crystal, symmetry, method, bulk modulus [GPa]
SrPdIn₂Ga₂, Cmc2₁, PBEsol, 59